{"formula": "Ag2CdGeS4", "sg": "No. 82", "case": "element: Ge", "xc": "r2SCAN+rVV10, harmonic", "square root of the one-axis MSD of germanium atoms at 298 K from vdW-corrected r²SCAN [Å]": 0.1074}
{"formula": "CoGeLaN", "sg": "No. 129", "xc": "DFT-r2SCAN", "crystal density [g/cm³]": 7.45, "energy above the lowest-energy combination of other phases [meV atom⁻¹]": -45, "cohesive energy [eV/atom]": 5.19, "electronic DOS g(EF) [per eV per atom]": 0.42}
{"formula": "Zn5In2Te8", "sg": "C2", "xc": "DFT-HSE06", "calculated minimum direct band gap [eV]": 1.78}
{"formula": "Ac2Hg5", "sg": "No. 63", "xc": "DFT-r2SCAN", "modulus of rigidity (G) [GPa]": 11, "E [GPa]": 30}
{"formula": "AgSc2Zr", "sg": "No. 225", "xc": "DFT-r2SCAN", "max. atomic moment [μB]": 1.29, "saturation magnetization [T]": 0.43, "Fermi-level spin polarization magnitude [%]": 42, "min(E_non-FM) − EFM [meV per magnetic atom]": 80}
{"formula": "Fe4HfTa", "sg": "No. 164", "case": "(20-21) slab", "xc": "r2SCAN+rVV10", "surface energy γ [J/m^2]": 3.0}
{"formula": "double perovskite Ba2MnO6W", "sg": "No. 225", "xc": "DFT-HSE06", "remark": "with a line 86% as strong at 298 cm⁻¹", "strongest IR-active phonon frequency from the HSE06 hybrid functional [1/cm]": 574}
{"formula": "NiO18V11", "sg": "No. 1", "xc": "Meep, on r2SCAN+U", "WGP ER (λ = 193 nm) [dB]": 37.1, "optical transmission through the wire-grid polarizer (WGP) at 193 nm [%]": 22}
{"formula": "Ba6O8Zr", "sg": "No. 225", "xc": "DFT-r2SCAN", "max. principal κL (300 K, BTE, r2SCAN) [W/(m K)]": 1.80}
{"formula": "YCuSn2", "sg": "Cmcm", "xc": "DFT-r2SCAN", "principal plasma energy ratio ħω_p,mid/ħω_p,max": 0.77, "fraction of incident solar radiation absorbed by a flat surface [%]": 38, "daylight transmittance at a film thickness of 200 nm [%]": 0.00, "Q_LSP (−ε′/ε″) at 555 nm": 0.16, "power reflection coefficient at 555 nm [%]": 58, "ΔR between polarizations at 555 nm [points]": 16}
{"formula": "Ba3Cd5", "sg": "No. 194", "xc": "phonons alone in r2SCAN, at 300 K", "electron λ_mfp (300 K, r2SCAN, any SOC correction applied) [nm]": 2.5, "phonon-limited electrical resistivity at 300 K (r2SCAN, including any spin-orbit correction) [μΩ cm]": 88.17}
{"formula": "V2Mn3Al", "sg": "P-3m1", "case": "(11-20) surface", "xc": "DFT-r2SCAN", "electron work function [eV]": 4.6}
{"formula": "LaYO2(O2)", "sg": "P21/m", "xc": "DFT-HSE06", "calculated electronic band gap [eV]": 5.4}
{"formula": "BaCd2O3", "sg": "No. 44", "xc": "DFT-r2SCAN", "heat of formation [eV/atom]": -1.8}
{"formula": "BeMgO4Zn2", "sg": "No. 31", "case": "(110) slab", "xc": "DFT-r2SCAN", "valence band maximum below the vacuum level [eV]": 6.8}
{"formula": "KSrCu2Te4", "sg": "I4mm", "case": "(105) surface", "xc": "r2SCAN+rVV10", "remark": "perhaps lowered by a distortion", "surface energy γ [J/m^2]": 0.4}
{"formula": "La3Ag11", "sg": "Immm", "xc": "r2SCAN+rVV10", "principal plasma energy ratio ħω_p,mid/ħω_p,max": 0.69, "fraction of incident solar radiation absorbed by a flat surface [%]": 34, "daylight transmittance at a film thickness of 10 nm [%]": 36, "Q_LSP (−ε′/ε″) at 1064 nm": 0.58, "power reflection coefficient at 1064 nm [%]": 72, "ΔR between polarizations at 1064 nm [points]": 7}
{"formula": "ZnBe2Te3", "sg": "Cc", "xc": "HSEsol", "ε(0)": 9}
{"formula": "BaAg2SnS4", "sg": "I222", "xc": "r2SCANh", "ε(0)": 12}
{"formula": "Ca4O9Sb2", "sg": "No. 165", "xc": "DFT-HSE06", "calculated minimum direct band gap [eV]": 4.94}
{"formula": "Hf3Ni2Si3", "sg": "Cmcm", "xc": "DFT-r2SCAN", "principal plasma energy ratio ħω_p,mid/ħω_p,max": 0.96, "fraction of incident solar radiation absorbed by a flat surface [%]": 49, "daylight transmittance at a film thickness of 10 nm [%]": 26, "Q_LSP (−ε′/ε″) at 633 nm": 0.00, "power reflection coefficient at 633 nm [%]": 48, "ΔR between polarizations at 633 nm [points]": 7}
{"formula": "Ga4Ni3Rh", "sg": "No. 123", "xc": "DFT-PBEsol", "modulus of rigidity (G) [GPa]": 58, "E [GPa]": 156}
{"formula": "Ga4GeAs2Te", "sg": "I-42m", "xc": "strained cells' levels (r2SCAN, without spin-orbit coupling)", "valence-band deformation potential [eV]": 2.2}
{"formula": "ordered Mg0.5Hg0.5SiAs2", "sg": "No. 82", "xc": "r2SCANh", "ε(0)": 14}
{"formula": "Nb2InB", "sg": "P63/mmc", "xc": "DFT-r2SCAN", "ρph(300 K) along the best-conducting direction (r2SCAN, SOC-corrected where applicable) [μΩ cm]": 21.25}
{"formula": "SeTe2Zn3", "sg": "No. 9", "xc": "AMSET without the carriers' screening of phonons (r2SCAN's bands fitted to HSE06's, with spin-orbit coupling)", "polar optical phonon (POP) fraction of intrinsic hole scattering at 600 K [%]": 96, "p-type power factor anisotropy at 600 K (AMSET, best-axis peak over worst-axis value at the same doping)": 1.3, "doping-optimised p-type AMSET power factor along the most favourable axis at 600 K [μW/(cm K²)]": 14.9, "electrical conductivity σ computed with AMSET for 10¹⁹ cm⁻³ hole doping at 600 K [S/cm]": 36, "μh (p = 10¹⁹ cm⁻³, 600 K, AMSET) [cm²/(V s)]": 23}
{"formula": "Zr5As2Te4", "sg": "R-3m", "xc": "DFT-r2SCAN", "atomic volume [Å³/atom]": 25}
{"formula": "O6TiZr2", "sg": "No. 136", "xc": "Boltzmann equation in r2SCAN", "wave-like tunneling fraction of the lattice thermal conductivity at 300 K from the Boltzmann transport equation with r2SCAN [%]": 19.26, "max-to-min anisotropy ratio of the phonon thermal conductivity at 300 K from r²SCAN BTE calculations": 1.16, "lowest directional κL at 300 K (r2SCAN, phonon BTE) [W/(m K)]": 4.41, "r2SCAN BTE mode-averaged phonon linewidth normalized by frequency at 300 K [%]": 5.14, "orientation-averaged phonon thermal conductivity at 300 K from r²SCAN Boltzmann transport calculations [W/(m K)]": 4.65, "mean phonon thermal conductivity κph at 300 K and 20 nm grain size calculated with the r2SCAN functional [W/(m K)]": 3.23}
{"formula": "B4ScY", "sg": "No. 191", "case": "(11-23) slab", "xc": "DFT-r2SCAN", "electron work function [eV]": 3.2}
{"formula": "InMgSc", "sg": "No. 194", "xc": "r2SCAN+rVV10", "net spin moment [μB/atom]": 0.0}
{"formula": "B2HfNi2", "sg": "No. 15", "xc": "r2SCAN, for the best-conducting or the mean polarisation", "remark": "above a zero of ε1 at 4.03 eV that is too damped to count", "lowest plasmon energy ħω_p (highest-conductivity or averaged polarization) [eV]": 21.39}
{"formula": "Ge2S2Te", "sg": "No. 9", "case": "(110) slab", "xc": "r2SCAN+rVV10", "remark": "may be polar", "surface energy γ [J/m^2]": 0.3}